First-principles data

Within GGA-PBEsol, AuAgPt$_{6}$ [P4/mmm] (+3% equibiaxial strain in (001), other strain components zero) (remark: doubtful) is found to have an energy relative to the unstrained cell of 40.20 meV/atom.

Nb2TaSiGe5 [C2] (+1.2% biaxial strain in the (001) plane) was studied in PET-OMat-S (machine-learned potential), where its energy relative to the unstrained cell equals 3.644 meV/atom and its mean in-plane stress, positive in tension equals 2.971 GPa.

Within rSCAN, scheelite-type TcKO$_{4}$ [I4$_{1}$/a] (ε$_{biax}$ = -0.8% in the (001) plane) is found to have an energy relative to the unstrained cell of 0.474 meV/atom and a mean in-plane stress, positive in tension of -0.372 GPa.

Within HSE06+D3(BJ), SiS [Cmc21] (+0.75% uniaxial strain along [100]) is found to have an energy relative to the unstrained cell of 0.694 meV/atom and a uniaxial stress, positive in tension of 1.336 GPa.

scheelite VScO$_{4}$ (ε$_{biax}$ = -1% in the (001) plane) was studied in r²SCAN, where its energy relative to the unstrained cell equals 2.590 meV/atom and its mean in-plane stress, positive in tension equals -3.687 GPa.

Within PET-OMAD-S (machine-learned potential), Si$_{5}$S$_{6}$ [C2/m] (+1.6% axial strain along [100] at fixed cross-section) is found to have an energy relative to the unstrained cell of 1.385 meV/atom and a uniaxial stress, positive in tension of 1.588 GPa.

Within PET-MAD-S 1.6 (machine-learned potential), Ca$_{2}$AsI [P3m1] (shear strain of +1.12% between the [0001] and [1-100] directions) is found to have an energy relative to the unstrained cell of -0.105 meV/atom and a shear stress of -0.059 GPa.

Within PBE0, 2H-InAs (+3% axial strain along [0001] at fixed cross-section) (remark: doubtful: the result may have an error that comes from the set-up or the analysis) is found to have an energy relative to the unstrained cell of 7.914 meV/atom and a uniaxial stress, positive in tension of 3.892 GPa.

AgBC$_{4}$N$_{4}$ [P-43m] (+1.6% axial strain along [001] at fixed cross-section) was studied in GGA-PBEsol, where its energy relative to the unstrained cell equals 0.463 meV/atom and its uniaxial stress, positive in tension equals 0.710 GPa.

GaIn$_{5}$P$_{4}$Sb$_{2}$ [Cm] (+1.6% equibiaxial strain in (001), other strain components zero) was studied in PET-OMat-S (machine-learned potential), where its energy relative to the unstrained cell equals 5.155 meV/atom and its mean in-plane stress, positive in tension equals 1.718 GPa.

Sn$_{7}$Se$_{5}$Te$_{2}$ [R-3m] (shear strain of +2.25% between the [0001] and [1-100] directions) was studied in GGA-PBEsol, where its energy relative to the unstrained cell equals 2.151 meV/atom and its shear stress equals 1.103 GPa.

Al$_{2}$ZnO$_{4}$ spinel [Fd-3m] (ε$_{biax}$ = +1.2% in the (111) plane) was studied in rigid-ion Morse (force field), where its energy relative to the unstrained cell equals 3.607 meV/atom and its mean in-plane stress, positive in tension equals 5.082 GPa.

Al$_{5}$Sc$_{4}$Mg [P4/mmm] (ε$_{biax}$ = +1.5% in the (001) plane) was studied in PET-MAD-S 1.6 (machine-learned potential), where its energy relative to the unstrained cell equals 1.049 meV/atom and its mean in-plane stress, positive in tension equals 0.443 GPa.

In3GaAs2Sb2 [Amm2] (+1% biaxial strain in the (010) plane) was studied in N12, where its energy relative to the unstrained cell equals 1.689 meV/atom and its mean in-plane stress, positive in tension equals 0.937 GPa.

GeBi$_{2}$Sb$_{2}$Te$_{7}$ [P-3m1] (-2.25% axial strain along [11-20] at fixed cross-section) was studied in DFT-LDA, where its energy relative to the unstrained cell equals 4.628 meV/atom and its uniaxial stress, positive in tension equals -2.174 GPa.

Within EAM (force field), AlAg$_{2}$ [Cmmm] (+0.5% uniaxial strain parallel to [010]) (remark: doubtful: it relaxed to a cell whose proportions differ from the given one's by over 8%) is found to have an energy relative to the unstrained cell of 0.068 meV/atom and a uniaxial stress, positive in tension of 0.261 GPa.